With B3LYP-D4/C-PCM, we obtain for the intermediate minimum along the reaction coordinate for Cd–S scission by HCl in the water-solvated CdS model cluster Cd(OH)(H2O)2-SH (3 further explicit waters, etchant at 1 mol/L, its parts already together, a path on which the metal first binds the new group; at this point: with the bond whole and a new group other than water on the metal) a r(Cd–S_leaving) of 2.471 angstrom, a length of the new Cd-Cl bond of 2.475 angstrom and a ∠(new bond, bond to LG) of 140 °.